First-principles data

* U2CuAuSn2 (space group P-3m1), periodic 2/2 multilayer: r²SCAN D(E) averaged from about 0.4 eV below to about 0.4 eV above EF 0.887 states/eV per atom, degree of spin polarisation around EF 38.97 %, maximum atom-resolved spin moment 2.680 μ_B
* MoSi2-type Au2Al (space group I4/mmm): PBEsol theoretical bandgap 0.00 eV [experimental value: Au2Al (phase not stated): band gap 0 eV (metallic, no gap)]
* B2 MoW (space group Pm-3m), periodic 1/1 multilayer: HSE06 K0 310 GPa
* BeHgSiGeAs4 (space group I-4), 1 + 1 superlattice: PBEsol CBM effective mass 0.22 m_e
* Ta2Nb2FePt (space group Cmmm), periodic 2/2 multilayer: HSE06 D(E) averaged from about 0.4 eV below to about 0.4 eV above EF 0.660 states/eV per atom
* CaMgPb2P4 (space group I-4), 1 + 1 superlattice: rSCAN directionally averaged hole effective mass (harmonic mean) 0.334 m_e
* Ti2Co4CuRh (space group P4/mmm), periodic 1/1 multilayer: LDA theoretical bandgap 0.00 eV
* MgZnC (space group P4/mmm), 2 + 2 superlattice: TM directionally averaged hole effective mass (harmonic mean) 0.232 m_e, median photon energy hν for optical transitions 4.177 eV
* SnSiC (space group I-4m2): r²SCAN D(E) averaged from about 0.4 eV below to about 0.4 eV above EF 0.288 states/eV per atom
* Sr2AlInBi4 (space group P4/mmm), periodic 1/1 multilayer: LDA (remark: doubtful: it includes the strain energy of another functional's geometry) formation enthalpy -0.40 eV atom⁻¹
* HfZrZnN (space group Amm2), periodic 1/1 multilayer: r²SCAN average distance d_avg from Hf to the 2 nearest atoms 2.232 angstrom
* BaCaMg4Sb4 (space group Cmme), periodic 2/2 multilayer: PBE0 theoretical bandgap 1.30 eV
* YGe3 (space group Cmcm): N12 D(E) averaged from about 0.4 eV below to about 0.4 eV above EF 0.328 states/eV per atom
* YCoFeSi2 (space group I-4m2): PET-OMat-S (machine-learned potential) formation enthalpy -0.77 eV atom⁻¹
* TaCo2Al (space group Fm-3m): PET-OMat-S (machine-learned potential) formation enthalpy -0.47 eV atom⁻¹
* SrMgPF (space group P4/nmm): mBJ optical absorption threshold at 10 per micron 3.980 eV, 589 nm reflectivity 16.43 %, RI at 589 nm 2.363, extinction coefficient k at 589 nm 0.000, RI at 193 nm 1.279, extinction coefficient k at 193 nm 2.400